compound, system, theory, remark, Fermi-referenced Mo 3d5/2 XPS binding energy calibrated to a single measured peak [eV], binding energy offset of the molybdenum 3d5/2 photoemission peak from the substrate's own peak [eV]
Mo(110) (clean surface), "surface Mo atom (bonded to 10 Mo, and to C and Si of the adsorbate; 0.2 Å above the adsorbate-free surface's top heavy atom) beside reacted SiMe2(NMe2)2 (split into C5H15N2Si (on Mo) and CH3 (on Mo)), coverage 0.89 per nm²", PBEsol ΔSCF on r2SCAN+rVV10 geometries, "its lab check passed, but had no case like this; other products may be lower", 227.76, -0.14